Calculated properties

| crystal | space group | functional | largest unsigned sphere-projected magnetic moment among manganese sites [μ_B] |
|---|---|---|---|
| KCd2MnBr8 | P-1, no. 2 | HSE06 hybrid DFT | 4.04 |